Simulation summary

At the r2SCAN level, Cl at a vacancy of Al near Al on Cu's site in tetragonal intermetallic CuAl2 (space group I4/mcm, No. 140) shows a distance from the Cl defect atom to the nearest Al site of the perfect lattice of 1.32 Å.